Calculated properties

According to r²SCAN molecular dynamics, one impact of a neutral 25 eV Ar atom on Si(111), with one Cl on each top Si atom (incident along the normal, on a line that passes 1.72 Å from Cl 2.1 Å above the top and 1.72 Å from Si at the top, slab at 0 K) (remark: not checked against measurements; a longer run might end differently; one trajectory, not a mean) has a substrate broken-bond count (final state) of 0.00.